Computed values

compound & space group & functional & result \\
\hline
CaPdAu4 & F-43m & DFT (r2SCAN) & mean Bader basin volume (Ca) 13.1 Å³; mean Bader basin volume (Pd) 21.6 Å³; mean Bader basin volume (Au) 20.3 Å³ \\
monoclinic AgCuTiSe$_3$ & No. 11 & DFT (r2SCAN) & mean Bader basin volume (Ag) 20.7 Å³; mean Bader basin volume (Cu) 13.3 Å³; mean Bader basin volume (Ti) 9.8 Å³; mean Bader basin volume (Se) 27.6 Å³ \\
monoclinic ordered Cd$_{0.5}$Zn$_{0.5}$O & No. 7 & DFT (r2SCAN) & mean Bader basin volume (Cd) 14.4 Å³; mean Bader basin volume (Zn) 10.6 Å³; mean Bader basin volume (O) 12.7 Å³ \\
triclinic C$_{16}$H$_{14}$ClNO$_4$ & No. 2 & r²SCAN+rVV10 & mean Bader basin volume (C) 9.1 Å³; mean Bader basin volume (H) 6.4 Å³; mean Bader basin volume (O) 17.5 Å³; mean Bader basin volume (N) 10.9 Å³; mean Bader basin volume (Cl) 27.4 Å³ \\
orthorhombic CaLaMg$_{10}$ & No. 47 & DFT (r2SCAN) & mean Bader basin volume (Ca) 18.8 Å³; mean Bader basin volume (La) 31.4 Å³; mean Bader basin volume (Mg) 18.9 Å³ \\
tetragonal SrPtAuAl$_2$ & No. 129 & DFT (r2SCAN) & mean Bader basin volume (Sr) 18.1 Å³; mean Bader basin volume (Pt) 37.4 Å³; mean Bader basin volume (Au) 29.2 Å³; mean Bader basin volume (Al) 9.0 Å³ \\
hexagonal ZrPdAl & No. 194 & DFT (r2SCAN) & mean Bader basin volume (Zr) 14.9 Å³; mean Bader basin volume (Pd) 24.8 Å³; mean Bader basin volume (Al) 11.8 Å³ \\
orthorhombic ordered Hg$_{0.5}$Zn$_{0.5}$Te & No. 31 & r²SCAN+rVV10 & mean Bader basin volume (Hg) 29.1 Å³; mean Bader basin volume (Zn) 17.2 Å³; mean Bader basin volume (Te) 39.2 Å³ \\
cubic Pd$_2$AgBi & No. 225 & DFT (r2SCAN) & mean Bader basin volume (Pd) 17.7 Å³; mean Bader basin volume (Ag) 16.8 Å³; mean Bader basin volume (Bi) 20.5 Å³ \\
triclinic BaAlCr$_2$O$_8$ & No. 1 & r²SCAN+U & mean Bader basin volume (Ba) 23.8 Å³; mean Bader basin volume (Al) 3.2 Å³; mean Bader basin volume (Cr) 7.4 Å³; mean Bader basin volume (O) 15.7 Å³ \\
monoclinic CuTiTeO$_6$ & No. 15 & r²SCAN+U & mean Bader basin volume (Cu) 10.2 Å³; mean Bader basin volume (Ti) 6.8 Å³; mean Bader basin volume (Te) 8.4 Å³; mean Bader basin volume (O) 12.7 Å³ \\
cubic Co$_{13}$Ni$_{16}$ & No. 217 & DFT (r2SCAN) & mean Bader basin volume (Co) 10.5 Å³; mean Bader basin volume (Ni) 11.1 Å³ \\
CuReO3F2 & P21/m & DFT (r2SCAN) & mean Bader basin volume (Cu) 11.3 Å³; mean Bader basin volume (Re) 9.2 Å³; mean Bader basin volume (O) 14.5 Å³; mean Bader basin volume (F) 13.4 Å³ \\
rhombohedral ordered Ba$_{0.25}$Sr$_{0.75}$Pt$_2$ & No. 160 & DFT (r2SCAN) & mean Bader basin volume (Ba) 21.6 Å³; mean Bader basin volume (Sr) 16.6 Å³; mean Bader basin volume (Pt) 21.5 Å³ \\
orthorhombic Sm$_3$Zn$_{11}$ & No. 71 & DFT (r2SCAN) & mean Bader basin volume (Sm) 19.1 Å³; mean Bader basin volume (Zn) 17.6 Å³ \\
orthorhombic Ag$_2$HgSiO$_4$ & No. 42 & DFT (r2SCAN) & mean Bader basin volume (Ag) 19.4 Å³; mean Bader basin volume (Hg) 19.6 Å³; mean Bader basin volume (Si) 2.9 Å³; mean Bader basin volume (O) 13.4 Å³ \\
Fe3Ni7Pd2 & C2/m & DFT (r2SCAN) & mean Bader basin volume (Fe) 10.5 Å³; mean Bader basin volume (Ni) 11.4 Å³; mean Bader basin volume (Pd) 14.8 Å³ \\
PrDyCrN4 & P21/m & DFT (r2SCAN) & mean Bader basin volume (Pr) 18.1 Å³; mean Bader basin volume (Dy) 13.8 Å³; mean Bader basin volume (Cr) 7.2 Å³; mean Bader basin volume (N) 14.9 Å³ \\
tetragonal ErCr$_4$Al$_8$ & No. 139 & DFT (r2SCAN) & mean Bader basin volume (Er) 16.7 Å³; mean Bader basin volume (Cr) 16.8 Å³; mean Bader basin volume (Al) 15.7 Å³ \\
CrAmOS2 & C2/m & DFT (r2SCAN) & mean Bader basin volume (Cr) 9.4 Å³; mean Bader basin volume (Am) 17.8 Å³; mean Bader basin volume (O) 11.2 Å³; mean Bader basin volume (S) 22.1 Å³ \\
orthorhombic Ba$_2$AlGe$_3$ & No. 25 & DFT (r2SCAN) & mean Bader basin volume (Ba) 29.0 Å³; mean Bader basin volume (Al) 17.4 Å³; mean Bader basin volume (Ge) 31.2 Å³ \\
monoclinic C$_7$H$_{12}$CuN$_5$S$_3$ & No. 11 & r²SCAN+rVV10 & mean Bader basin volume (Cu) 16.7 Å³; mean Bader basin volume (C) 8.0 Å³; mean Bader basin volume (N) 14.5 Å³; mean Bader basin volume (H) 4.9 Å³; mean Bader basin volume (S) 28.1 Å³ \\
tetragonal YNi$_4$B$_2$ & No. 136 & DFT (r2SCAN) & mean Bader basin volume (Y) 12.6 Å³; mean Bader basin volume (Ni) 11.2 Å³; mean Bader basin volume (B) 9.6 Å³ \\
monoclinic CaY$_2$Te$_4$ & No. 10 & r²SCAN+rVV10 & mean Bader basin volume (Ca) 14.7 Å³; mean Bader basin volume (Y) 16.3 Å³; mean Bader basin volume (Te) 47.8 Å³ \\